transition-state theory on HSE06-D3(BJ)//r²SCAN+rVV10 (no better than guessing on published processes) run on Si(100)-(2×1), with one NH2 and one H on each dimer, and every NH2 on the same side of the row versus amorphous SiO2 with 4.1 OH per nm², initial uptake of HfCl4 with no inhibitor, 10 Pa precursor partial pressure (remark: r2SCAN+rVV10 missed its lab check on sticking probabilities; first steps on ideal surfaces, not a film's selectivity; one patch of a glass that a learned potential made; the slab has a lower form; this approach missed its lab check on selectivity; uptake on nitrided Si is rough) finished: log10 of the uptake rate on nitrided Si over that on SiO2 (150 °C) = 0.0, log10 of the uptake rate on nitrided Si over that on SiO2 (250 °C) = -0.1, log10 of the uptake rate on nitrided Si over that on SiO2 (350 °C) = -0.3